DFT results

Calculations on an O atom (bonded to 2 In, 1 Ga and 1 Zn; 3.53 Å from the defect) at an O vacancy holding one H (charge -1; as H on metal; the missing O was bonded to 1 In and 3 Zn; nearest metals In at 1.6 Å, In at 1.8 Å, Zn at 2.0 Å, Zn at 3.6 Å and In at 3.9 Å) in amorphous InGaZnO4 (cooled at 270 K/ps) with HSE06 on r²SCAN geometries (remark: such values missed their lab check; a learned potential made the glass; metals trap two of the electrons, and in HSE06 such forms are almost never as stable as charge +1; includes a lasting rearrangement of the glass) yield a quadrupole coupling C_Q of ¹⁷O of -3.77 MHz.